Calculated properties

| formula | space group | system | functional | remark | substitution energy [eV] |
|---|---|---|---|---|---|
| Pb2SnSe2Te | P3m1 | Sb substitutional on Sn (Sb_Sn), substitution level 1/4 | PBEsol | - | 0.9 |
| LaFeAl4 | Pmma | Pb substitutional on Al (Pb_Al) (next to 6 Al, 2 Fe and 4 La), substitution level 1/16 | optPBE-vdW | doubtful: it includes the strain energy of another functional's geometry | 0.7 |